Calculations on a vacancy of Mo next to a vacancy of S in 2H-MoS2 [P63/mmc] with r2SCAN (remark: v_Mo–v_S(-3) may not be converged) yield an E$_b$ (energy cost of separating the pair) for $\mathrm{V_{Mo}}^{-2}$ + $\mathrm{V_{S}}^{-1}$ → ($\mathrm{V_{Mo}}$–$\mathrm{V_{S}}$)$^{-3}$ of 1.58 eV.

With HSE06, we obtain for a $\mathrm{N_{O}}$-$\mathrm{N_{O}}$ pair in beta-Ga$_2$O$_3$ [#12] a metastable (+2/+1) level relative to the valence band maximum of 2.48 eV, a metastable (+2/+1) level's depth below the conduction band minimum of 1.71 eV, a metastable (+1/0) level relative to the valence band maximum of 1.27 eV, a metastable (+1/0) level's depth below the conduction band minimum of 2.91 eV, a metastable (-1/-2) level relative to the valence band maximum of 3.04 eV and a metastable (-1/-2) level's depth below the conduction band minimum of 1.14 eV.

Calculations on $\mathrm{Tm_{Er}}$ in cubic Er$_2$MgSe$_4$ [#227] (in the growth that favours it most) with r²SCAN+rVV10 with HSE06 band edges yield an energy of defect formation with the Fermi level at the gap centre of 0.00 eV.

With r²SCAN with HSE06 band edges, we obtain for $\mathrm{H_{i}}$ in orthorhombic BiVO$_4$ a ZPL for capture of a valence-band hole (initial charge state 0) of 2.63 eV, a relaxation energy E$_{rel}$ (hole capture, initial charge 0) of 0.90 eV, an average phonon energy ⟨ħω⟩ for hole trapping at a defect of charge 0 of 72 meV, a Huang–Rhys factor (lower bound) for hole capture in the 0 charge state of 12.6, a ΔE$_b$ (classical, nonradiative hole capture, q = 0) of 0.82 eV and a free-to-bound emission peak (radiative hole capture, initial q = 0) of 1.72 eV.

Calculations on trigonal NiV$_2$Se$_4$ [#164] with r²SCAN+rVV10 yield a monolayer total magnetic moment of 2 μB per formula unit, a monolayer thickness t (top to bottom atomic plane) of 8.69 Å, a single-layer strain on separation from the parent crystal of 0.0 %, a basal spacing of the crystal of 11.70 Å and a distance of closest approach between atoms of different layers of 3.67 Å.

With HSE06, we obtain for a (001) slab of tetragonal Ca$_2$YW$_2$O$_8$(AsO$_4$) [#88] (terminated by 2 O over Ca, from the bulk band edges) an electron affinity χ of 3.0 eV.

Calculations on $\mathrm{Ga_{Sr}}$ in monoclinic SrGa$_2$Si$_2$O$_8$ [#14] with r²SCAN with HSE06 band edges yield a ZPL of the conduction-band-to-defect transition (initial charge state +1) of 3.25 eV, a Franck–Condon shift for electron capture at charge +1 of 2.11 eV, an avg. phonon energy (e⁻ capture at q = +1) of 45 meV, a classical electron capture barrier for charge state +1 of 0.15 eV, a vertical emission energy for radiative electron capture by the +1 state of 1.14 eV and a free-to-bound emission linewidth at 300 K (electron capture in charge state +1) of 0.87 eV.

Calculations on $\mathrm{V_{Ti}}$ in tetragonal PbTiO$_3$ with HSE06 yield a (0/-1) level relative to the valence band maximum of 0.49 eV and a (0/-1) level's depth below the conduction band minimum of 2.63 eV.